Compound	Symmetry	Method	Remark	Energy of formation [eV per atom]
Ni₂CuTe₂S₄	Cm	r2SCAN+D3(BJ)	-	-0.2
CdHg₄S₂Se₃	Cm	BLYP+D3	doubtful: it includes the strain energy of another functional's geometry	-0.5
ordered CdS₀.₅Se₀.₅	I4̄2d	GGA-PBEsol	-	-0.6
BaMgO2	Pnma	HSE	doubtful: it includes the strain energy of another functional's geometry	-2.6